When Sc4NiRu2In in R-3m is calculated with DFT (r2SCAN), the unscreened Drude plasma frequency ħω_p is 3.87 eV, the minimum principal-axis bare plasma energy ħω_p,min is 3.66 eV, the lowest plasmon frequency is 13.53 eV, the solar absorptance of an opaque sample is 43 %, the luminous transmittance T_lum for a 10 nm thin film is 36 % and the width of the photon-energy range with hyperbolic dispersion is 0.00 eV.
We ran r²SCAN+U shifted to the HSE06 gap on Co2PaUO8 in I-4m2 and found that its refractive index at 589 nm (E ⊥ c) is 2.59 and its refractive index along the c axis at 589 nm is 2.42.
We ran DFT (r2SCAN) on tetragonal CaPdAgGe2 in No. 119 and found that its absolute value of the nuclear quadrupole coupling constant of germanium is 17.1 MHz and its highest Ge NQR frequency is 2.86 MHz.
We ran r²SCAN+U on triclinic Fe2CrTi3(PO4)6 in No. 1 and found that its heat of formation is -2.62 eV per atom.